Calculated properties

* amorphous InGaZnO4 of low density (5.53 g/cm³), O atom (bonded to 1 In, 1 Ga and 1 Zn; 3.46 Å from the defect) at an O vacancy (charge +2; the missing O was bonded to 1 In, 2 Ga and 1 Zn; nearest metals Ga at 2.1 Å, Ga at 2.2 Å, In at 2.5 Å, Zn at 2.8 Å and Ga at 3.7 Å): r2SCAN (remark: not checked against measurements; a learned potential made the glass; without the cell's charged background, about 0.2 eV higher per unit of positive charge; with the core hole its sign may differ) initial-state O 1s binding energy relative to the average for oxygen in the defect-free film 0.16 eV, O 1s binding energy shift without final-state effects, relative to the same atom in the absence of the defect 0.09 eV